Simulation summary

According to RPBE, an O vacancy near the interface of amorphous Al2O3 on amorphous In3GaZn2O8 (0.6 Å into the amorphous In3GaZn2O8 from interface 2, total charge 0, reaction: the O vacancy + H2 → 2 H on its cations) (remark: one path at one site in one model; the products have a lower arrangement; not checked against measurements) has a reaction energy (final less initial state) of -0.25 eV.
According to HSE06 on r2SCAN geometries, an H atom (of a hydroxyl; nearest O at 0.989 and 1.73 Å; its O has Ga at 1.92 Å (which has 4 O), Zn at 2.17 Å (4 O), In at 2.19 Å (6 O)) at interstitial H (charge +1; as a hydroxyl; nearest metals Ga at 2.4 Å, Zn at 2.6 Å, Ga at 2.6 Å, In at 2.7 Å and In at 2.7 Å) in non-crystalline InGaZnO₄ formed by cooling at 270 kelvin per picosecond (remark: such values missed their lab check, which had only other elements; a learned potential made the glass) has a quadrupole coupling C_Q of ²H of 0.219 MHz and a field-gradient asymmetry η of 0.00.
According to r2SCAN + T-matrix and Boltzmann transport, the point defect S_C in zinc blende SiC ([defect] = 1×10²⁰ cm⁻³, q = +2, ignoring scattering from mobile carriers) (remark: this method missed its lab check on dopants that give free carriers; the defect's scattering is probably a little low) has a mean phonon-defect scattering rate from the force-constant change alone (2 THz) of 0.026 ns⁻¹, a mean phonon-defect scattering rate from the force-constant change alone (3 THz) of 0.16 ns⁻¹, a mean phonon-defect scattering rate from the force-constant change alone (4 THz) of 0.66 ns⁻¹, a mean phonon-defect scattering rate from the force-constant change alone (6 THz) of 6.0 ns⁻¹, a mean phonon-defect scattering rate from the force-constant change alone (8 THz) of 59 ns⁻¹ and a mean phonon-defect scattering rate from the force-constant change alone (12 THz) of 51 ns⁻¹.
At the rev-vdW-DF2//r2SCAN+rVV10 level, AlMe3 adsorbed on α-cristobalite SiO2(101) with 4.9 OCH3 per nm² (molecular adsorption, coverage 0.61 nm⁻²) (remark: not checked against measurements; at best metastable, as a reacted form is lower in r2SCAN+rVV10) shows an adsorption energy (against half a free Al2Me6 molecule) of -0.39 eV.
According to r2SCAN+rVV10, a surface O atom (bonded to Ru, and to Si of the adsorbate; 0.8 Å above the adsorbate-free surface's top heavy atom) beside reacted SiH2I2 (split into HISi (on O and Ru), H (on Ru) and I (on Ru)) on Ru(0001), with a quarter layer of O in hcp hollows (2×2) (coverage 0.99 per nm²) (remark: other products may be lower) has a bond length O-Ru of 2.05 Å and a bond length O-Si (to the adsorbate) of 1.62 Å.
At the PBEsol on r2SCAN+rVV10 geometries level, an m-HfO₂ (1̄11) slab in vacuum (P21/c, 6 cation layers) (bare, doped with 1 Nb for Hf and 1 N for O per 44 Å² cell, dopants in the middle layers) (remark: not checked against measurements) shows a solution energy (taking up monoclinic NbON and giving off monoclinic HfO2) of 0.559 eV per Nb and a magnitude of the change on doping in the vacuum-level step of 0.05 eV.
At the B2GP-PLYP-D3(BJ)//ωB97X-D3(BJ) level, gaseous Mo(PMe3) (name: (trimethylphosphine)molybdenum) (remark: not checked against measurements; a ground state's spin is unsure; spin-contaminated; an electronic state is unsure) shows a vertical electron affinity of -0.01 eV and an adiabatic electron affinity of 0.00 eV.
At the r2SCAN-D4//ωB97X-D3(BJ) level, the gas-phase dissociative ionization e⁻ + HfH2F → HfHF⁺ + H + 2 e⁻ (remark: not checked against measurements; a structure keeps a stray imaginary mode) shows a thermochemical threshold energy at 0 K of 10.36 eV.
According to rev-vdW-DF2//r2SCAN+rVV10, the reaction H(surface) + 1/2 F2(g) → F(surface) + 1/2 H2(g) on (2×1)-reconstructed Si(100) with one H on every dimer atom after H→F exchange of 0.8 per nm² (1.18 nm² slab cell) (remark: r2SCAN+rVV10 missed its lab check on metals) has a mean reaction energy (from zero up to this coverage) of -3.69 eV.
According to r2SCAN on HSE06 geometries, the point defect Hᵢ in hexagonal BN (at the measured lattice, charge 0, spin 1/2, about C3v symmetry, nucleus: B with 3 N at 1.44 to 1.45 Å, 2.43 Å from the atom with the most spin, mean of 3 alike) (remark: this charge is never the stable one; in a test radical the isotropic part was over 25% off the all-electron value) has an isotropic ¹¹B hyperfine coupling a of -1.31 MHz and an axial ¹¹B hyperfine coupling b (A∥ = a + 2b) of 1.12 MHz.
According to r2SCAN+rVV10, MoO2Cl2 adsorbed on a full inhibitor layer of 1,3-dimethylimidazol-2-ylidene (bound by IMe → C5H7N2* + ½ H2; 2.6 per nm²) on clean molybdenum (110) surface (in-plane cell area 1.54 nm²) (remark: not checked against measurements; the inhibitors move aside, over an unknown barrier) has a molecular adsorption energy (negative if bound) of -1.79 eV.
At the hybrid DFT (HSE06) level, the point defect N_O in baddeleyite (ZrO₂) (charge +2, spin 1/2, on the O site with 3 Zr at a mean 2.09 Å, about C1 symmetry, nucleus: O with 3 Zr at 2.07 to 2.18 Å, 2.63 Å from the atom with the most spin) (remark: the sign means little, as η is near 1) shows a quadrupole coupling eQVzz/h of ¹⁷O of 0.62 MHz and a field-gradient asymmetry η of 0.90.
At the RPBE on r2SCAN+rVV10 geometries level, a P4mm KNbO₃(001) ferroelectric capacitor with SrO-terminated SrMoO₃(001) top and bottom electrodes in short circuit (17 cation layers, NbO₂-terminated, cubic perovskite SrMoO₃ strained to match the film, abrupt interfaces, single domain) (remark: the same calculation in r2SCAN+rVV10 missed its lab check; sensitive to the k-mesh; carriers spilled into the film in r2SCAN+rVV10, so barriers and fields reflect a pinned band edge, not the interface; rough, as the potential in the film isn't linear; includes any change in the interface's bonding) shows a change in the electron barrier on polarization switching (pointing away from the electrode minus toward it) of 0.01 eV.
At the r2SCAN+rVV10 level, H2 adsorbed on clean copper (110) surface (in-plane cell area 1.08 nm²) shows a shortest distance from the molecule's H to the surface's Cu of 1.76 Å, an elongation of the molecule's most stretched H-H bond on adsorption of 7 % and a net Bader charge of the adsorbed molecule of -0.01 e.
At the ωB97M-V//r2SCAN+rVV10 level, the reaction Al* + 3 F* + 2 CH4(g) → Al vacancy + AlF(CH3)2(g) + 2 HF(g) at a top Al atom (originally bonded to 2 O and 2 F) on amorphous Al₂O₃ (7.2 F nm⁻²) (1.11 nm² slab cell) (remark: r2SCAN+rVV10 missed its lab check on which materials etch; one patch of a glass that a learned potential made; the surface is metastable, as it has a lower form) shows an overall reaction energy per atom removed of 6.83 eV.
According to PBEsol (partly with r2SCAN force constants) + T-matrix and Boltzmann transport, the point defect Sn_Ge in rutile GeO₂ (No. 136) (BTE-RTA at 300 K, neutral defect density of 1e20 cm^-3) (remark: the same calculation in r2SCAN missed its lab check) has a phonon frequency (below which 50% of the heat is carried) of 3.9 THz and a phonon mean free path (below which 50% of the heat is carried) of 55 nm.
At the r2SCAN + SOC level, tetragonal ZrCuGeAs (No. 129) (geometry optimized at the r²SCAN level) shows a ballistic conductance per area (across the (001) plane) of 0.110 ×10¹⁵ S/m², a ballistic conductance per area (across the (100) plane) of 0.245 ×10¹⁵ S/m², a ballistic conductance per area (across the (110) plane) of 0.211 ×10¹⁵ S/m², a ballistic conductance per area (across the (101) plane) of 0.233 ×10¹⁵ S/m² and a ballistic conductance per area (across the (111) plane) of 0.207 ×10¹⁵ S/m².
At the HSE06-D3(BJ)//r2SCAN+rVV10 level, the reaction SiH4(g) + Cl* → SiH3* + HCl(g) (exchange with a surface group; the two bonds swap partners) at a surface Ge atom next to Si on Si(001)-2x1:Cl (in-plane supercell area 2.36 nm²) (remark: not checked against measurements; includes a rearrangement after desorption; other bonds change too) shows a desorption energy of the gaseous product of -0.11 eV.
According to r2SCAN ΔSCF on r2SCAN+rVV10 geometries, a Hf atom (in Cl3Hf; bonded to 3 Cl, and to 2 O of the surface) of the adsorbed product of the step HfCl4 → HfCl3* + Cl* on pristine monoclinic HfO₂(1̄11) (adsorbed at an areal density of 0.76/nm²) (remark: its lab check passed, but had no case like this; the product may have lower forms; less sure for a transition metal in a compound) has a core-level Hf 4f7/2 binding-energy shift (relative to the substrate's own line) of 0.66 eV, an initial-state part of the Hf 4f7/2 shift (relative to the substrate's own line) of 0.55 eV and a final-state (screening) part of the Hf 4f7/2 shift (relative to the substrate's own line) of 0.11 eV.
At the PBE0-D3(BJ)//ωB97X-D3(BJ) level, the gas-phase ion-pair formation e⁻ + Co(allyl)(CO) → Co(CO)⁺ + allyl⁻ + e⁻ (remark: not checked against measurements) shows a thermochemical threshold energy at 0 K of 9.07 eV.
At the PBEsol + SOC + Landauer transport level, a symmetric Σ13(320) grain boundary in FCC Ir with tilt axis [001] (remark: the same calculation in r2SCAN missed its lab check) shows a specific resistance of 0.393 fΩ m², a mean electron reflection probability of 43.4 % and a Landauer conductance per area of 1.103 ×10¹⁵ S/m².
At the scalar-relativistic LDA level, a two-atom system of uncharged Al and Tl in free space (lowest state found, classical two-body scattering using the repulsive portion of V(R), COM collision energy) (remark: not checked against measurements) shows a momentum-transfer cross section (at 100 eV) of 4.09 Å², a momentum-transfer cross section (at 300 eV) of 2.53 Å², a momentum-transfer cross section (at 1000 eV) of 1.31 Å² and a momentum-transfer cross section (at 3000 eV) of 0.657 Å².
At the LC-ωPBE-D3(BJ)/SMD//B3LYP-D4 level, Si–O bond cleavage in Si(OH)₃-OHf(OH)₃ (hafnium silicate cluster model) by OH⁻ in aqueous solution (3 extra explicit H2O, [etchant] = 1 M, associative pathway) (remark: this method missed its lab check; in ωB97M-V/SMD it lies below a neighboring minimum, so is no barrier from that side; includes the metal's uptake of water; the metal may hold too few waters; forms with a further bridge, which can be much lower, were left out) shows a Gibbs energy of the second transition state relative to the separated reactants (H transfer, 25 °C) of -14.5 kJ/mol.
According to RPBE//rev-vdW-DF2, the reaction SiCl3* → SiCl2* + Cl* on Mo/Si-terminated tetragonal MoSi2(110) (remark: not checked against measurements) has a reaction energy (each species adsorbed separately) of -0.27 eV.